Computed values

| Formula | Space group | System | Functional | Remark | Result |
|---|---|---|---|---|---|
| silicon (Si) | - | complex formed by substitutional tin and substitutional platinum, in its lowest form at each charge | HSE06 | - | change in formation energy at a hydrostatic volume change of -1.5% (charge +1, Fermi level at the valence band top) 96 meV; change in formation energy at a hydrostatic volume change of +1.5% (charge +1, Fermi level at the valence band top) -94 meV; change in formation energy at -2% biaxial strain in the (001) plane in the most favourable orientation (charge +1, Fermi level at the valence band top) 124 meV; change in formation energy at +2% biaxial strain in the (001) plane in the most favourable orientation (charge +1, Fermi level at the valence band top) -88 meV; change in formation energy at -1% strain under uniaxial stress along [110] in the most favourable orientation (charge +1, Fermi level at the valence band top) 76 meV; change in formation energy at +1% strain under uniaxial stress along [110] in the most favourable orientation (charge +1, Fermi level at the valence band top) -69 meV |
| AlN (10$\bar{1}$0) surface, OH:Al = 1:1 and H:N = 1:1 in the top layer, OH on Al and H on N | - | reaction O-H* + WF6 → O-WF5* + HF (first ligand exchange), 0.93 nm² cell | ωB97M-V//r²SCAN+rVV10 | r2SCAN+rVV10 missed its lab check on barriers; other bonds change too | activation barrier (from the adsorbed state) 0.39 eV; overall barrier (largest rise from any state to a later one, desorption included) 0.67 eV |
| conversion of one adsorbed N$_{2}$H$_{4}$ to 2 adsorbed NH$_{2}$ species on the iridium (211) surface precovered by CH$_{2}$CHCH$_{2}$ at an areal density of 1.8 per nm² | - | 1.09 nm² cell | optB88-vdW//rev-vdW-DF2 | the same calculation in rev-vdW-DF2 missed its lab check on clean surfaces' barriers | activation barrier from the adsorbed reactant 0.19 eV; reverse activation barrier from the separately adsorbed products 2.74 eV; energy of the transition state less that on the clean surface, both relative to the gas 0.52 eV |
| slab of Ge(110) whose top-layer atoms are each capped with one H | - | etch step (*Ge)(*GeH)2Ge• + CF4(g) → (*Ge)(*GeH)2GeF + CF3(g) (the dangling bond taking F from CF4), 1.36 nm² cell | RPBE//r²SCAN+rVV10 | r2SCAN+rVV10 missed its lab check on barriers; semilocal DFT tends to lower or remove radicals' barriers | activation barrier (from the adsorbed state) 1.39 eV; transition-state energy (relative to the separated reactants) 1.43 eV; reverse barrier (from the adsorbed products) 0.67 eV; overall barrier (largest rise from any state to a later one, desorption included) 1.43 eV |
| bond-breaking step that turns adsorbed CHNH$_{2}$ into adsorbed CNH$_{2}$ plus hydrogen adatom on Al/Ru-terminated RuAl(110) | - | - | rev-vdW-DF2 | this method missed its lab check | activation barrier from the adsorbed reactant 0.33 eV |
| amorphous-phase SrTiO$_{3}$ | - | reaction Sr-O + HCl → Sr-Cl + H-O of one molecule with one Sr-O bond, at one 2.59 Å bond picked as typical, with the attacked Sr bonded to 7 O, and the leaving O to 1 Ti and 3 Sr at angles of 89°, 97° and 110° to the bond | PBE0-D3(BJ) on r²SCAN+rVV10 geometries | a learned potential made the glass; the molecule falls apart with no barrier | calculated gap of the cell at Γ (in the product) 4.80 eV |
| atomic Cl coadsorbed with 15.7 preadsorbed Zn atoms per nm² on Ru(0001) | - | 1.02 nm² cell | rev-vdW-DF2 | - | net Bader charge on the adsorbate -0.58 e; work function change on adsorption 0.09 eV; highest harmonic wavenumber of the adsorbate 196 cm-1 |
| Al$_{0.75}$Sc$_{0.25}$N (wurtzite), Mg content 2.08% and Zr content 2.08% of cation sites | - | stress-free, one quasi-random Al34Sc12ZrMgN48 cell, uniform polarization reversal through the layered hexagonal structure | LDA | the same calculation in r2SCAN+rVV10 missed its lab check; real films switch at far lower fields | intrinsic coercive field from the path's steepest slope (forward) 11.8 MV/cm; intrinsic coercive field from the path's steepest slope (backward) 10.9 MV/cm |
| a single Hf adatom at a close-packed step of W(110) | - | - | r²SCAN+rVV10 | the program warned about an electronic state; the slab's magnetism may be an artefact | energy at the step's foot relative to the terrace -0.946 eV |
| AlAs (space group F-43m) doped with 3.4×10²⁰ cm⁻³ Si occupying 1.56% of the As sublattice | - | periodic array of neutral dopants, at the undoped r2SCAN lattice, no spin-orbit coupling | r2SCAN | not checked against measurements; its carriers are neither clearly free nor bound; the valence band edge is ill-defined | shift on doping of the lowest level into which the valence band edge splits -0.202 eV; spectral weight of the lowest level into which the valence band edge splits 25 %; shift on doping of the second-lowest level into which the valence band edge splits 0.123 eV; spectral weight of the second-lowest level into which the valence band edge splits 75 % |
| the reaction CH2CHCH* + O* → CHCHCH* + OH* on Pt(111) | - | - | harmonic transition-state theory on r²SCAN+rVV10//rev-vdW-DF2 | the same calculation in rev-vdW-DF2 missed its lab check on barriers | log10 of the forward rate constant in s⁻¹ (200 °C, per site at unit coverages) -1.0; log10 of the forward rate constant in s⁻¹ (300 °C, per site at unit coverages) 1.5; log10 of the forward rate constant in s⁻¹ (400 °C, per site at unit coverages) 3.3; log10 of the backward rate constant in s⁻¹ (300 °C, per site at unit coverages) 2.4 |
| gaseous GaH2(hmds) | - | name: (bis(trimethylsilyl)amido)dihydridogallium | binary-encounter-Bethe (BEB) theory on G0W0 levels//ωB97X-D3(BJ) | not checked against measurements | total electron-impact ionization cross section at 70 eV 32.2 Å²; total electron-impact ionization cross section at 100 eV 31.0 Å²; total electron-impact ionization cross section at 200 eV 24.2 Å²; total electron-impact ionization cross section at 500 eV 14.2 Å²; total electron-impact ionization cross section at 1000 eV 8.63 Å² |
| rock-salt lead selenide | Fm$\bar{3}$m | boron substituting for lead | r²SCAN+rVV10 | - | distance from the B atom to its nearest neighbour, Se (charge +1) 1.96 Å; displacement of the B atom from the lattice site (charge +1) 1.39 Å |
| bare rutile SnO2(110) | - | etch step *OH + *OH → *O + H2O(g) (H2O forming from OH and a neighbouring OH; once the site has reacted with 2 HCl), 1.29 nm² cell | rev-vdW-DF2//r²SCAN+rVV10 | not checked against measurements; sensitive to the slab's thickness; the initial surface may have a lower form | reaction energy (to the separated products) 3.20 eV; reaction energy (to the adsorbed products, before desorption) 1.45 eV |
| monoclinic hafnium oxide | - | complex formed by zirconium substituting for hafnium and silicon substituting for hafnium, charge +1, spin 1/2, about C1 symmetry, nucleus: Si with 5 O at 1.70 to 1.89 Å, part of the defect, 2.76 Å from the atom with the most spin | DD-PBE0 on HSE06 geometries | - | net spin on the atom (in its Voronoi cell) -0.007 electrons |
| substitutional Al_Ti in the a-ZrO$_{2}$-based stack between TiN(001) electrodes, O excess 5.2 nm⁻² | - | in the electrode's outer plane at interface 1, at a site bonded to 5 N + 1 O, 8.6×10¹³ per cm² | r2SCAN | one site in one model | length of the Al atom's shortest bond, to O 1.790 Å; Bader charge of the Al atom 2.54 e |
| formation of neutral [Au(C$_{2}$H$_{3}$N$_{3}$)(OH)] and H⁺ from the [Au(C$_{2}$H$_{3}$N$_{3}$)(H$_{2}$O)]⁺ cation in water | - | ligand, in any protonation state: 1,2,4-triazole | ωB97M-V/SMD//B3LYP-D4 with no outer waters and a literature proton hydration energy | this method missed its lab check; the method's mean absolute error on like measurements is 4.1 log units | pKa at 25 °C 3.5; standard Gibbs energy of reaction at 25 °C 20.1 kJ/mol |
| niobium trialuminide (NbAl$_{3}$) | I4/mmm | tantalum substituting for aluminum, the lowest of the inequivalent sites, rich limits set by the pure elements or spontaneous vacancies, ignoring other compounds | PBEsol on r²SCAN geometries | not checked against measurements | solution energy (Nb-rich, Ta from bulk Ta) 0.82 eV; solution energy (Al-rich, Ta from bulk Ta) 1.38 eV |
| bilayer of GaSe-type In2SSe (S-In-In-Se from the bottom) in AbbA BccB stacking | - | sites lettered from the bottom, anions in capitals | optB86b-vdW | not checked against measurements | electrostatic potential step (vacuum above minus below) 400.9 mV; interlayer shear mode of rigid layers 14.3 cm-1; interlayer breathing mode of rigid layers 24.8 cm-1 |
| Al–F bond cleavage in surface-bound Al(N(CH$_{3}$)$_{2}$)2F, giving adsorbed Al(N(CH$_{3}$)$_{2}$)2 and adsorbed F, on Al-terminated D023 ZrAl$_{3}$(110) | - | - | rev-vdW-DF2 | - | Al-F distance in the transition state (breaking bond) 3.25 Å; magnitude of the transition state's imaginary frequency (rigid slab) 68 cm-1; net Bader charge on the adsorbate in the transition state -1.61 e; zero-point correction to the forward barrier -0.02 eV |
| ScAl | Pm$\bar{3}$m | silver substituting for scandium, rich limits set by the pure elements or spontaneous vacancies, ignoring other compounds | PBEsol on r²SCAN geometries | not checked against measurements | solution energy (Sc-rich, Ag from bulk Ag) 0.82 eV; solution energy (Al-rich, Ag from bulk Ag) -0.12 eV |
| amorphous oxide with a metal composition of In:Ga:Zn = 3:1:2 | - | O atom (bonded to 3 In and 1 Zn; 3.24 Å from the defect) at interstitial H (charge +1; as a hydroxyl; nearest metals In at 2.4 Å, In at 2.4 Å, Ga at 2.4 Å, Zn at 2.6 Å and Zn at 3.2 Å) | HSE06 on r²SCAN geometries | such values missed their lab check; a learned potential made the glass | quadrupole coupling C_Q of ¹⁷O -1.72 MHz |
| amorphous oxide with a metal composition of In:Ga:Zn = 3:1:1 | - | Zn atom (neighbours O at 1.84, 1.93, 1.94 and 2.10 Å; nearest metal Ga at 2.89 Å; 2.39 Å from the defect) at an O vacancy (charge +2; the missing O was bonded to 1 In, 1 Ga and 1 Zn; nearest metals In at 2.1 Å, Ga at 2.1 Å, Zn at 2.4 Å, In at 3.2 Å and Ga at 3.3 Å) | HSE06 on r²SCAN geometries | such values missed their lab check; a learned potential made the glass; the sign means little, as η is near 1 | quadrupole coupling C_Q of ⁶⁷Zn -30.1 MHz; field-gradient asymmetry η 0.97 |
| molybdenum mononitride (MoN) | Pnma | Br bound to the N vacancy, Br next to 6 Mo and 8 N, including the vacancy's formation, Br taken from HBr with release of H2, removed N referred to the pure element | r²SCAN+rVV10 on rescaled r²SCAN geometries | not checked against measurements; the defect's cell may have distorted, which slightly raises its energy | solution energy (without zero-point energy) 6.55 eV; solution energy (with zero-point energy from r2SCAN) 6.58 eV |